intermetallic EuMg₂Bi₂ in P3̄m1 by PBE => modulus of rigidity (G) 22 GPa, Young's modulus E 54 GPa